Simulation summary

Q: What does r2SCAN+rVV10 give for LaAu₂Bi (#194)?
A: The mean Bader basin volume (La) is 21.8 Å³, the mean Bader basin volume (Au) is 24.6 Å³ and the mean Bader basin volume (Bi) is 28.7 Å³.

Q: What does r2SCAN+rVV10 give for Ba₆P₃S (#14)?
A: The field gradient Vzz (S) is 1.94 ×10²¹ V/m², the field gradient's asymmetry (S) is 0.71, the quadrupole coupling size (S) is 3.26 MHz and the highest NQR line (S) is 1.76 MHz.